First-principles data

## Ga1 In5 Sb6 in C222
PET-MAD-S 1.6 (machine-learned potential) results
G_VRH: 21.91 GPa
Young's modulus (Voigt–Reuss–Hill average): 56.31 GPa
Poisson's ratio νH in the Hill approximation: 0.285
Vickers hardness predicted by an empirical model: 3.308 GPa
longitudinal sound velocity vl (polycrystalline): 3.605 km/s
polycrystalline transverse sound velocity: 1.976 km/s

## Se2 Ta1 Te2 W1 in P-6m2
r2SCAN+rVV10 results
remark: without LO-TO splitting
highest optical phonon frequency at Γ: 285 cm-1